AgZn5 (space group Cmmm, orthorhombic) by DFT-HSE06 (remark: without LO-TO splitting) -> highest optical phonon frequency at Γ 171 1/cm
MgCrF5 (space group C2/c), spins up-down-up-down by DFT-HSE06 -> maximum site-projected spin moment 2.848 μ_B, relative energy (ferromagnetic start = 0) 0.236 meV per Cr atom